Calculated properties

bimolecular gas-phase addition step SiH2Cl2 + RuO4 → RuO3(SiH2ClO)Cl
functional: ωB97X-D3(BJ)
remark: a species has a lower, rearranged form
Si-Cl distance (broken bond, in the product): 5.38 Å
Si-Cl Mayer bond order (broken bond, in the product): 0.00
Ru-Cl distance (new bond in the product): 2.35 Å
Ru-Cl Mayer bond order (new bond in the product): 0.97
Si-O distance (new bond in the product): 1.64 Å
Si-O Mayer bond order (new bond in the product): 1.11

gaseous SiCl2BrI, name: bromodichloroiodosilane
functional: ωB97X-D3(BJ)
Si-Cl distance (center to ligand): 2.024 Å
Si-Br distance: 2.182 Å
Si-I distance: 2.387 Å
Br-Si-Cl angle: 109 degrees
Br-Si-I angle: 110 degrees
Cl-Si-Cl angle: 109 degrees

the transition state of the gas-phase reaction HCl + SiH(NH2)3 → H2 + SiCl(NH2)3, singlet path; second reactant: a molecular model of a hydride on nitride; surface modeled: silicon nitride
functional: ωB97X-D3(BJ)
Si-Cl distance (forming bond): 2.71 Å
Si-Cl Mayer bond order (forming bond): 0.41

the reactant complex of the gas-phase reaction SiCl3(CH2CH2CH3) + Si(OH)(OSiH3)3 → Si(OSiH3)3(OSiCl2(CH2CH2CH3)) + HCl, singlet; second reactant: a molecular model of a lone silanol; surface modeled: silica
functional: ωB97X-D3(BJ)
Si-Cl distance (bond that the reaction breaks): 2.05 Å
Si-Cl Mayer bond order (bond that the reaction breaks): 1.16
H-O distance (bond that the reaction breaks): 0.96 Å
H-O Mayer bond order (bond that the reaction breaks): 0.92
Si-O distance (bond that the reaction forms): 3.58 Å
Si-O Mayer bond order (bond that the reaction forms): 0.03

prereaction complex for the ligand exchange MoCl5(g) + SiH(CH3)3(g) → MoHCl4(g) + SiCl(CH3)3(g), spin multiplicity 2
functional: ωB97X-D3(BJ)
Si-Cl distance (bond that the reaction forms): 3.52 Å
Si-Cl Mayer bond order (bond that the reaction forms): 0.03

Ru(CO)3 + SiH2Cl2 → Ru(SiH2Cl)Cl(CO)3 (gas phase, oxidative addition)
functional: ωB97X-D3(BJ)
Si-Cl distance (broken bond, in the product): 3.63 Å
Si-Cl Mayer bond order (broken bond, in the product): 0.00
Ru-Si distance (new bond in the product): 2.30 Å
Ru-Si Mayer bond order (new bond in the product): 1.03
Ru-Cl distance (new bond in the product): 2.32 Å
Ru-Cl Mayer bond order (new bond in the product): 0.91

gas-phase formation of SiCl(OCH3)3 and SiH2ClOCH3 from Si(OCH3)4 and SiH2Cl2 via ligand exchange
functional: ωB97X-D3(BJ)
Si-Cl distance (new bond in the first product): 2.06 Å
Si-Cl Mayer bond order (new bond in the first product): 1.11
Hirshfeld charge on the Si in the first product: 0.51 e
Si-O distance (new bond in the second product): 1.63 Å
Si-O Mayer bond order (new bond in the second product): 1.20
Hirshfeld charge on the Si in the second product: 0.41 e

TS of the ligand exchange SnCl4(g) + SiH2Cl2(g) → SnHCl3(g) + SiHCl3(g), on the singlet potential energy surface
functional: ωB97X-D3(BJ)
Si-Cl distance (forming bond): 2.30 Å
Si-Cl Mayer bond order (forming bond): 0.69

gas-phase oxidative addition MoCp2 + SiH2Cl2 → Mo(SiH2Cl)Cp2Cl
functional: ωB97X-D3(BJ)
Si-Cl distance (broken bond, in the product): 2.77 Å
Si-Cl Mayer bond order (broken bond, in the product): 0.14
Mo-Si distance (new bond in the product): 2.48 Å
Mo-Si Mayer bond order (new bond in the product): 0.80
Mo-Cl distance (new bond in the product): 2.46 Å
Mo-Cl Mayer bond order (new bond in the product): 0.83

gaseous SiCl(NHMe)⁺, doublet, cation of: chloro(methylamido)silicon
functional: ωB97X-D3(BJ)
Si-Cl distance: 1.973 Å
Si-N distance: 1.640 Å
Cl-Si-N angle: 121 degrees

the transition state of the gas-phase silylation SiCl4 + SiH4 → SiH3SiCl3 + HCl, singlet path
functional: ωB97X-D3(BJ)
Si-Cl distance (breaking bond): 2.53 Å
Si-Cl Mayer bond order (breaking bond): 0.55
H-Si distance (breaking bond): 1.76 Å
H-Si Mayer bond order (breaking bond): 0.32
Si-Si distance (forming bond): 2.59 Å
Si-Si Mayer bond order (forming bond): 0.53

transition state for SiCl(CH3)3 + cyclo[NHSiH2NHSiH2] → Si(CH3)3(NHSiH2NHSiH2Cl) in the gas phase, singlet path; second reactant: a molecular model of a silazane ring of two Si; surface modeled: silicon nitride
functional: ωB97X-D3(BJ)
Si-Cl distance (forming bond): 2.65 Å
Si-Cl Mayer bond order (forming bond): 0.34

product complex (PC) of SiCl3(CH2CH2CH3)(g) + Si(CH3)(OSiH3)3(g) → SiCl2(CH3)(CH2CH2CH3)(g) + SiCl(OSiH3)3(g), singlet; second reactant: a molecular model of a methyl; surface modeled: a low-k organosilicate
functional: ωB97X-D3(BJ)
Si-Cl distance (bond that the reaction forms): 2.05 Å
Si-Cl Mayer bond order (bond that the reaction forms): 1.11

TS of the ligand exchange BCl3(g) + SiH3N(CH3)2(g) → BCl2N(CH3)2(g) + SiH3Cl(g), on the singlet potential energy surface
functional: ωB97X-D3(BJ)
Si-Cl distance (forming bond): 2.20 Å
Si-Cl Mayer bond order (forming bond): 0.80

first transition state in the aqueous cleavage of the Si-Cl bond of Si(OSiH3)3-Cl (a cluster model of SiO2 with leftover Cl) by acid hydrolysis with H3O⁺, 3 further explicit waters, etchant at 1 mol/L, associative path; at this point: Si-O forms
functional: B3LYP-D4/C-PCM
Si-Cl distance (bond to the leaving group): 2.169 Å
magnitude of the imaginary frequency: 127 cm-1
Si-O distance (forming bond): 2.280 Å
angle between the forming bond and the bond to the leaving group: 178 degrees

TS of the ligand exchange AlCl3(g) + SiH(CH3)3(g) → AlHCl2(g) + SiCl(CH3)3(g), on the singlet potential energy surface
functional: ωB97X-D3(BJ)
Si-Cl distance (forming bond): 2.54 Å
Si-Cl Mayer bond order (forming bond): 0.44

TS of the ligand exchange SiCl4(g) + Zn(C2H5)2(g) → SiCl3CH2CH3(g) + Zn(C2H5)Cl(g), on the singlet potential energy surface
functional: ωB97X-D3(BJ)
Si-Cl distance (breaking bond): 2.09 Å
Si-Cl Mayer bond order (breaking bond): 1.03
Zn-C distance (breaking bond): 2.05 Å
Zn-C Mayer bond order (breaking bond): 0.62
Si-C distance (forming bond): 2.45 Å
Si-C Mayer bond order (forming bond): 0.43

TS of the ligand exchange RuCl2(CO)3(g) + Si2H6(g) → RuHCl(CO)3(g) + SiH3SiH2Cl(g), on the singlet potential energy surface
functional: ωB97X-D3(BJ)
Si-Cl distance (forming bond): 2.34 Å
Si-Cl Mayer bond order (forming bond): 0.63

SiHCl3 + SiF2 → SiHCl2SiClF2 (insertion, gas phase)
functional: ωB97X-D3(BJ)
Si-Cl distance (reacting bond in the first reactant): 2.03 Å
Si-Cl Mayer bond order (reacting bond in the first reactant): 1.22
Hirshfeld charge on the Si in the first reactant: 0.35 e

the gas-phase abstraction BCl3 + SiH3 → BCl2 + SiH3Cl
functional: ωB97X-D3(BJ)
Si-Cl distance (new bond in the second product): 2.05 Å
Si-Cl Mayer bond order (new bond in the second product): 1.13
Hirshfeld charge on the Si in the second product: 0.34 e

TS of the ligand exchange ZrCl4(g) + SiH2I2(g) → ZrCl3I(g) + SiH2ClI(g), on the singlet potential energy surface
functional: ωB97X-D3(BJ)
Si-Cl distance (forming bond): 2.31 Å
Si-Cl Mayer bond order (forming bond): 0.67

gaseous SiClBrI2⁺, doublet, rearranged, cation of: bromochlorodiiodosilane
functional: ωB97X-D3(BJ)
Si-Cl distance: 1.982 Å
Si-Br distance: 2.133 Å
shortest Si-I distance: 2.435 Å

gaseous SiCl(OH)3
functional: PBE0-D3(BJ)
Si-Cl distance (centre to ligand): 2.059 Å
Si-O distance (centre to ligand): 1.620 Å
intrinsic atomic orbital charge on the central Si: 1.70 e
Bader charge on the central Si: 3.21 e

gaseous SiCl2(OH)⁺, singlet, cation of: dichloro(hydroxo)silicon
functional: ωB97X-D3(BJ)
Si-Cl distance (center to ligand): 1.938 Å
Si-O distance: 1.566 Å
Cl-Si-Cl angle: 121 degrees
smallest Cl-Si-O angle: 117 degrees
largest Cl-Si-O angle: 122 degrees